With HSE06, we obtain for tetragonal NbCrBa2SO5 (space group #107) (remark: not the ground state) a volume of 14.7 Å³/atom. With PET-OMat-S (machine-learned potential), we obtain for TaV2N (space group C2/m) a formation enthalpy of -0.76 eV/atom. With PBEsol, we obtain for BeHgS2 (space group P-4m2) (-1.5% uniaxial strain along [001]) a volume of 19.0 Å³/atom. With PBEsol+SOC, we obtain for hexagonal Al3CoRh2Ti3 (space group #189) a net magnetization of 0.05 Bohr magnetons per atom. With PBEsol, we obtain for monoclinic Zn3CdSe2STe (space group #8) a bulk modulus B0 of 57 GPa. With r2SCAN+D3(BJ), we obtain for tetragonal Ca4Cl3FAt4 (space group #121) a volume of 30.0 Å³/atom. With MGGAC, we obtain for orthorhombic CdBeSe2 (space group #26) an electron band mass of 0.23 m_0. With r2SCAN, we obtain for tetragonal CaSrSb (space group #139) a volume of 34.6 Å³/atom. Calculations on BaCdMgTe3 (space group Cmcm) with PET-MAD-S 1.6 (machine-learned potential) yield a formation enthalpy of -1.18 eV/atom. With GFN1-xTB (tight binding), we obtain for InGa6As7 (space group I-4m2) a volume of 24.2 Å³/atom. Calculations on Li2BaSrSb2 (space group P-3m1) with PBEsol (remark: without LO-TO splitting) yield a maximum zone-center phonon frequency (no LO-TO splitting) of 351 cm⁻¹. With r2SCAN, we obtain for orthorhombic nickel monosilicide (space group #59) (+4.5% shear, axes [010] and [100]) a mean nearest-neighbor separation of 2.329 Å, a minimum first-shell distance around Si of 2.329 Å and a longest Si–neighbour distance in the first coordination sphere of 2.687 Å. With PET-OMat-S (machine-learned potential), we obtain for tetragonal Zn2Zr3Hf (space group #99) a min. optical phonon freq. at Γ (imag. as negative) of 72.33 cm⁻¹. Calculations on CsMg4SbBi2 (space group P4/mmm) with HLE17 yield an electron band mass of 0.30 m_0. Calculations on orthorhombic BTe (space group #42) with r2SCANh yield a calculated energy gap of 2.05 eV. Calculations on Al3PAsSb (space group C222) with rev-vdW-DF2 (remark: doubtful: it includes the strain energy of another functional's geometry) yield a formation enthalpy of -0.39 eV/atom. Calculations on BaPd3Au2 (space group P6/mmm) with HISS yield a density of electronic states g(E) within roughly 0.2 eV on either side of the Fermi level of 0.233 states/eV per atom. With PET-OMAD-S (machine-learned potential), we obtain for W5Mo4 (space group I4/mmm) (-3% biaxial strain in the (100) plane, other dimensions held) a min. optical phonon freq. at Γ (imag. as negative) of 128.5 cm⁻¹. With PBEsol, we obtain for Cd2HgZnS4 (space group Pmm2) a hole effective mass (harmonic mean over directions) of 0.248 m_0, a Voigt–Reuss–Hill shear modulus of 20.21 GPa, a polycrystalline Young's modulus (Hill) of 54.91 GPa, a νH of 0.358 and an isotropic aggregate VP of 4.075 km s⁻¹. With LDA, we obtain for tetragonal dinickel boride (space group #140) (P = 6 GPa) a density of electronic states g(E) within roughly 0.2 eV on either side of the Fermi level of 0.595 states/eV per atom. With PBEsol, we obtain for orthorhombic BAl3P3As (space group #25) (remark: doubtful) a static εr of 11.7. Calculations on strontium carbide-I (-2.4% (110) biaxial strain) with PBEsol0 yield a calculated energy gap of 3.49 eV. With HSE06, we obtain for hexagonal Zn3PtMg3Ge2 (space group #189) a bulk modulus B0 of 77 GPa. Calculations on monoclinic Bi3SbSeTe5 (space group #8) with HSE06+D3(BJ) yield a calculated energy gap of 0.59 eV. With GW (G0W0@PBE), we obtain for AlB2-type ScB2 (space group P6/mmm) a density of electronic states g(E) within roughly 0.2 eV on either side of the Fermi level of 0.257 states/eV per atom and an avg. Fermi velocity vF of 6.631 10⁵ m/s. Calculations on anticotunnite lithium oxide (-2.4% (001) biaxial strain) with r2SCAN yield a unit-cell parameter a of 4.933 Å, a lattice constant b of 3.016 Å, a cell parameter along the c axis of 5.879 Å, a volumetric mass density of 2.269 g/cm3, a mean nearest-neighbor separation of 1.930 Å and a minimum first-shell distance around Li of 1.919 Å. Measurements on unstrained Li2O (CaF2 type, Fm-3m) find a density of 2.013 g/cm³. With rev-vdW-DF2, we obtain for TaGaSeCl4 (space group C2) (-3% uniaxial strain along [100]) a volume of 26.1 Å³/atom. With HSE06, we obtain for Ta3Nb3Pt2 (space group Pmm2) a calculated energy gap of 0.00 eV. Calculations on tetragonal Ag2Co2Ba4CN (space group #139) with r2SCAN (remark: doubtful: the cell and its end members may not have kept one structure) yield a mixing energy relative to Ba2CoAgN and Ba2CoAgC in the P4/mmm structure of -14.59 meV atom⁻¹. With PBEsol, we obtain for tetragonal Zn2Pt3W (space group #123) a formation enthalpy of -0.46 eV/atom. With r2SCAN, we obtain for Ru2RhCo (space group P2/m) (remark: doubtful: the average over energy may be far from the value at the Fermi level itself, and can even change the other way) a density of electronic states g(E) within roughly 0.2 eV on either side of the Fermi level of 1.124 states/eV per atom. With HSE06, we obtain for NbTaV (space group Imma) a volume of 16.8 Å³/atom.